Calculated properties

GaCuOS (space group No. 14) by GW (G₀W₀@r2SCAN) → calculated Eg (direct) 1.50 eV, calculated fundamental gap including spin–orbit effects 1.49 eV, calculated direct gap Eg,dir with spin-orbit coupling included 1.49 eV
Y2Co2Ga3 (space group C2/m) by r2SCAN + spin-orbit coupling → m_orb(Y) for M ∥ [−0.12 −0.37 1] 0.000 μ_B, m_orb(Co) for M ∥ [−0.12 −0.37 1] 0.063 μ_B, m_orb(Y) for M ∥ [1 −0.34 0.80] -0.004 μ_B, m_orb(Co) for M ∥ [1 −0.34 0.80] 0.061 μ_B
A15 Mo3Ge (space group Pm-3n) by DFT-r2SCAN → lowest plasmon energy 21.93 eV
NbLuO4 (space group No. 12), temp. 300 K by DFT-r2SCAN → a-axis lattice thermal conductivity of a single 100 nm grain 2.2 W/(m·K), κL ∥ b (within one 100 nm grain) 7.7 W/(m·K), c-axis lattice thermal conductivity of a single 100 nm grain 2.2 W/(m·K)
Al2AuHf2 (space group No. 127), 197Au Mössbauer spectrum by DFT-r2SCAN → Au quadrupole splitting -0.30 mm/s, EFG Vzz (Au) -2.86 ×10²¹ V/m², quadrupole asymmetry parameter for gold 0.00
AgPt2Rh (space group No. 166) by r2SCAN + spin-orbit coupling → orbital moment μL of Rh for spins parallel to the c axis 0.061 μ_B, orbital moment μL of Pt for spins parallel to the c axis 0.045 μ_B, Rh orbital magnetic moment (spin quantization axis along a) 0.021 μ_B, Pt orbital magnetic moment (spin quantization axis along a) 0.073 μ_B
double perovskite WMgCa2O6, Li substitutional on Mg, at the allowed chemical potentials that minimize its formation energy by r2SCAN with HSE06 band edges → E_form (EF at midgap) 0.35 eV
IrK2Rb3O6 (space group No. 12) by DFT-r2SCAN → Fermi-level DOS including spin-orbit effects 0.27 per eV per atom